First-principles data

* bare Rh(111) slab, F atom (bonded to 3 Rh of the surface) of the adsorbed product of the step MoF6 → MoF5* + F*, at a coverage of 1.01/nm²: r2SCAN ΔSCF on r2SCAN+rVV10 geometries (remark: its lab check passed, but had no case like this; the product may have lower forms) F 1s core-electron binding energy (CEBE) from E_F on a scale anchored to one measured line 682.66 eV
* amorphous SiO2 with 4.1 OH per nm², etch step (*O)3Si(OH) + HF(g) → (*O)3SiF + H2O(g) (HF replacing OH), at a site where one Si atom starts bonded to O at 1.60, O at 1.63, O at 1.64, O at 1.64 Å, 1.45 nm² cell: transition-state theory on HSE06-D3(BJ)//r2SCAN+rVV10 (remark: r2SCAN+rVV10 missed its lab check on barriers; one patch of a glass that a learned potential made; one site of one small amorphous model; the surface is metastable, as it has a lower form) log10 of the pseudo-first-order rate constant in s⁻¹ per free site, from the gas at 1 Torr and 25 °C -11.0, log10 of the pseudo-first-order rate constant in s⁻¹ per free site, from the gas at 1 Torr and 250 °C -5.3, log10 of the pseudo-first-order rate constant in s⁻¹ per free site, from the gas at 1 Torr and 600 °C -2.2, log10(k/s⁻¹) from the adsorbed state at 25 °C -9.1, log10(k/s⁻¹) from the adsorbed state at 250 °C 0.1, log10(k/s⁻¹) from the adsorbed state at 600 °C 5.0
* Pca2₁ Hf0.5Zr0.5O2 with 6.25% Cr on cation sites, compensated by vacancies on 1.56% of O sites, fully relaxed, single Hf15Zr15Cr2O63 SQS: r²SCAN (remark: not checked against measurements) lattice parameter a 5.259 Å, b-axis length 5.042 Å, c-axis length 5.064 Å
* pyrrole adsorbed on amorphous Si2N2O with 1.7 NH2, 3.4 OH and 3.4 NH per nm², coverage 0.85 per nm², intact: r2SCAN+rVV10 (remark: not checked against measurements; one small patch, and a learned potential made the glass; the surface is metastable, as it has a lower form) adsorption energy E_ads (negative = exothermic) -0.69 eV